SrIr2Si2 (I4/mmm) / hybrid DFT (HSE06) / formation energy from the elements -1.0 eV/atom